Calculated properties

- cubic Fe₂NiGa (F-43m, #216): DFT-PBEsol DOS near E_F (about ±0.2 eV) 0.558 states/eV per atom, mean magnitude of the group velocity on the Fermi surface 3.621 10⁵ m/s, degree of spin polarisation around E_F -11.55 %, largest local magnetic moment (spin contribution) 2.616 μB
- trigonal MgYAu₂Ga₂ (P-3m1, #164): vdW-DF3-opt2 DOS near E_F (about ±0.2 eV) 0.455 states/eV per atom